Calculations on HfTiAg (space group P4/nmm) with DFT-r2SCAN yield a formation energy of -0.1 eV atom⁻¹.